Computed values

LAK on r2SCAN geometries predicts that a Zn atom (bonded to 4 O; to 5 O without the defect; 3.47 Å from the defect) at an O vacancy holding two H (charge 0; as two H on metals; the missing O was bonded to 4 In; nearest metals In at 2.1 Å, In at 2.2 Å, In at 2.6 Å, In at 2.6 Å and In at 3.3 Å) in amorphous In-Ga-Zn oxide (In:Ga:Zn = 4:2:3) (remark: such values missed their lab check; a learned potential made the glass; the sign means little, as η is near 1) has a ⁶⁷Zn C_Q of 16.8 MHz.